Calculations on the reaction Mo(C2H4)Cp2Cl* → MoCp2Cl* + C2H4* on Mo(110) with RPBE//rev-vdW-DF2 (remark: this method puts whole depositions too far uphill) yield a surface reaction energy ΔE, each adsorbate in its own cell of -0.24 eV.

Calculations on CH2NH* → CH2N* + H* on Ru(10-15) with RPBE//rev-vdW-DF2 (remark: not checked against measurements) yield a surface reaction energy ΔE, each adsorbate in its own cell of 0.05 eV.